DFT results

At the HSE level, Cu3NbSe3S (space group R3m) shows a calculated bandgap of 2.22 eV.
According to HSE, ScHBrCl (space group P63mc) has a calculated bandgap of 3.85 eV.
At the r²SCAN level, AgPtRh (space group P4/nmm) shows a calculated bandgap of 0.00 eV.
At the HSE level, Br₆MnRbTl₂ (space group P1) shows a calculated bandgap of 0.81 eV.
At the r²SCAN+rVV10 level, Cs2CaBr4 (space group I4/mmm) shows a calculated bandgap of 4.99 eV.
At the HSE level, Ruddlesden-Popper O₁₀Ru₃Sr₄ (space group I4/mmm) shows a calculated bandgap of 0.00 eV.
According to r²SCAN, AsO₈RbV₂ (space group P3̄) has a calculated bandgap of 3.03 eV.
At the HSE level, As₂CsO₈Ta (space group C2/m) shows a calculated bandgap of 4.91 eV.
According to r²SCAN, InF2 (space group C2/m) has a calculated bandgap of 2.65 eV.
At the r²SCAN level, LaZnZr₂ (space group P4mm) shows a calculated bandgap of 0.00 eV.
According to HSE, Fe3TiSb2(PO4)6 (space group P1) has a calculated bandgap of 1.01 eV.
According to HSE, CaHfN₄Zr₂ (space group Imma) has a calculated bandgap of 0.00 eV.
According to HSE, GeS₂Sr (space group Pm) has a calculated bandgap of 1.40 eV.
According to r²SCAN, Er4NiGa12 (space group Im-3m) (remark: 4f levels left out) has a calculated bandgap of 0.00 eV.
According to HSE, Cl₆CrMn (space group C2) has a calculated bandgap of 1.53 eV.
At the HSE level, O₃PbRb₄ (space group Pbca) shows a calculated bandgap of 3.18 eV.
According to HSE, K2LaPuO6 (space group Fm-3m) has a calculated bandgap of 3.34 eV.
According to HSE, caesium perbromate (CsBrO₄) (space group I4₁/amd) has a calculated bandgap of 5.61 eV.
According to HSE, CuLuS₂SeSr (space group Cmcm) has a calculated bandgap of 2.13 eV.
At the HSE level, Co₂MnNa₂O₆ (space group C2/m) shows a calculated bandgap of 3.64 eV.
According to HSE, C₂₄H₃₄O₂S₂ (space group P1̄) has a calculated bandgap of 3.79 eV.
According to HSE, Mg₇NiO₁₆Si₄ (space group P1̄) has a calculated bandgap of 5.61 eV.
At the HSE level, C₂₈H₂₂Br₄O₄ (space group P1̄) shows a calculated bandgap of 1.32 eV.
At the HSE level, C₆H₄BO₂Cl (space group C2/c) shows a calculated bandgap of 4.51 eV.
According to HSE, Ag₃CsNd₂Te₅ (space group Cmcm) (remark: 4f levels left out) has a calculated bandgap of 1.54 eV.
At the HSE level, C₉H₄Br₃N (space group P2₁/c) shows a calculated bandgap of 3.61 eV.
According to r²SCAN, Cs₃H₅Zn (space group I4/mcm) has a calculated bandgap of 3.12 eV.
According to HSE, Ag3CrI2F6 (space group C2/m) has a calculated bandgap of 0.33 eV.
According to HSE, TlCmTe₂ (space group R3̄m) has a calculated bandgap of 1.10 eV.
According to GW (G0W0@r²SCAN), As₄Ga₂MgSi (space group I4̄2m) has a calculated bandgap of 1.72 eV.
According to HSE, Br₅CsLiY (space group C2/c) has a calculated bandgap of 5.22 eV.
According to HSE, Ni₄P₄Ti₃ (space group Pm) has a calculated bandgap of 0.00 eV.